crystal & space group & system & theory & calculated band gap [eV] \\
\hline
anti-rutile Ti$_{2}$N & - & uniaxial strain ∥ [110]: -1.5% & r²SCAN & 0.00 \\
MgP2O6 & P-31m & on the lattice of MgAs2O6 & LDA & 3.39 \\